Calculated properties

evGW0@PBEsol predicts that silicon carbide (No. 156) has a calculated E_g (direct) of 3.514 eV. When SiC (cubic, F-43m) is measured, the smallest direct gap is 6.0 eV (300 K). HSE06 gives the Pt-Ag compound Pt₃Ag₇ (No. 12) a calculated band-gap energy of 0.0 eV. r2SCAN predicts that B₂NAs (No. 8) has a DOS within ~0.4 eV of E_F of 0.139 states/eV per atom. PBEsol+D3(BJ) gives silver gallium aluminum selenide (AgGa₄AlSe₈) (No. 111) an electron band mass of 0.13 mₑ. PET-OMat-S (machine-learned potential) gives the Ta-W-Ti compound Ta₂W₃Ti₂ (No. 166) a ΔE_f of 0.0 eV atom⁻¹. r2SCAN+D3(BJ) predicts that ordered HfS₁.₅Se₀.₅ (No. 160) has a ΔE_f of -1.6 eV atom⁻¹. HLE17 predicts that tin scandium telluride (SnSc₆Te₁₀) (No. 166) (+3% (0001) biaxial strain) has a calculated E_g (direct) of 0.917 eV. r2SCAN gives TaNbC2 (P-6m2) (at 10 GPa) a volume change of -2.900 %.